Calculated properties

crystal  case  functional  remark  result
the Σ5 (210)[001] symmetric tilt grain boundary in fcc Ir  pulled along its normal at 0 K with the lateral lattice held, 30-site bicrystal 3.9 Å across at its narrowest with boundaries 13 Å apart, 450 eV cutoff  DFT-PBEsol  not checked against measurements  last normal stress before it first gives way 27.8 GPa
H out-diffusion at the stepped Mo(321) surface  from the preferred subsurface site in the top 2.15 Å to the preferred adsorption site, at 1.8 H atoms per nm²  r2SCAN+rVV10 on rescaled rev-vdW-DF2 geometries  -  overall barrier (without zero-point energy) 0.11 eV
the product complex of the gas-phase protolysis Ru(EtCp)(dmpd) + HI → Ru(EtCp)I + Hdmpd  singlet; Hdmpd: 2,4-dimethyl-1,3-pentadiene, dmpd: 2,4-dimethylpentadienyl  ωB97X-D3(BJ)  -  H-C distance (bond that the reaction forms) 1.09 Å; H-C Mayer bond order (bond that the reaction forms) 0.96
dissociation of adsorbed Si2 into 2 Si adatoms on the Al-terminated Al3Ti(110) surface  -  harmonic transition-state theory on r2SCAN+rVV10//rev-vdW-DF2  the same calculation in rev-vdW-DF2 missed its lab check on barriers  log10 of the forward rate constant in s⁻¹ (200 °C) 9.9; log10 of the forward rate constant in s⁻¹ (300 °C) 10.4; log10 of the forward rate constant in s⁻¹ (400 °C) 10.8; log10 of the backward rate constant in s⁻¹ (300 °C, per site at unit coverages) 8.1